Simulation summary

According to rev-vdW-DF2, Sb in place of one Co atom 0.1 Å below the Co/Si-terminated CoSi(100) surface (Sb relaxes off the site) (remark: metastable, as the impurity lies lower away from the site) has a z(Sb) − z(top atoms of clean surface) of 1.00 Å, an off-site displacement of Sb of 1.11 Å, a d_min(Sb–Si) of 2.64 Å, a d_min(Sb–Co) of 2.91 Å, a net Bader charge of Sb of 0.13 e and a maximum host-atom displacement Δr_max of 0.21 Å. At the rev-vdW-DF2 level, Sb substituting for one Co atom 1.9 Å beneath the (0001) surface of ferromagnetic Co shows a z(Sb) − z(top atoms of clean surface) of -1.89 Å, an off-site displacement of Sb of 0.05 Å, a d_min(Sb–Co) of 2.54 Å, a net Bader charge of Sb of 0.30 e, a change in the slab's magnetic moment of -3.4 μB and a maximum host-atom displacement Δr_max of 0.20 Å. At the rev-vdW-DF2 level, Sb in place of one Al atom 4.9 Å below the Al/Sc-terminated Al3Sc(111) surface shows a z(Sb) − z(top atoms of clean surface) of -4.89 Å, an off-site displacement of Sb of 0.03 Å, a d_min(Sb–Sc) of 2.88 Å, a d_min(Sb–Al) of 2.98 Å, a net Bader charge of Sb of -1.34 e and a maximum host-atom displacement Δr_max of 0.17 Å. At the rev-vdW-DF2 level, Sb in place of one Ir atom 4.4 Å below the Ir(111) surface shows a z(Sb) − z(top atoms of clean surface) of -4.38 Å, an off-site displacement of Sb of 0.02 Å, a d_min(Sb–Ir) of 2.76 Å, a net Bader charge of Sb of 0.95 e and a maximum host-atom displacement Δr_max of 0.10 Å. According to rev-vdW-DF2, Sb in place of one Ta atom 0.8 Å below the Si-terminated TaSi2(10-12) surface (Sb relaxes off the site) (remark: metastable, as the impurity lies lower away from the site) has a z(Sb) − z(top atoms of clean surface) of 1.19 Å, an off-site displacement of Sb of 1.99 Å, a d_min(Sb–Si) of 2.70 Å, a net Bader charge of Sb of 0.09 e and a maximum host-atom displacement Δr_max of 0.64 Å. According to rev-vdW-DF2, a single Sb-for-Mo substitution 5.0 Å under the terminating Si plane of tetragonal MoSi2(112) has a z(Sb) − z(top atoms of clean surface) of -4.78 Å, an off-site displacement of Sb of 0.27 Å, a d_min(Sb–Si) of 2.71 Å, a d_min(Sb–Mo) of 3.02 Å, a net Bader charge of Sb of 0.07 e and a maximum host-atom displacement Δr_max of 0.46 Å. According to rev-vdW-DF2, the NiSi(111) slab with one Sb atom substituted at the Si site 2.5 Å below its Ni/Si-terminated surface (axes b < a < c) has a z(Sb) − z(top atoms of clean surface) of -2.31 Å, an off-site displacement of Sb of 0.17 Å, a d_min(Sb–Ni) of 2.43 Å, a d_min(Sb–Si) of 2.83 Å, a net Bader charge of Sb of 0.42 e and a maximum host-atom displacement Δr_max of 0.37 Å. At the rev-vdW-DF2 level, Sb in place of one Si atom in the top plane of the Si-terminated MnP-type RhSi(011) surface (axes b < a < c) shows a z(Sb) − z(top atoms of clean surface) of 0.72 Å, an off-site displacement of Sb of 0.73 Å, a d_min(Sb–Rh) of 2.69 Å, a d_min(Sb–Si) of 2.85 Å, a net Bader charge of Sb of 0.35 e and a maximum host-atom displacement Δr_max of 0.15 Å.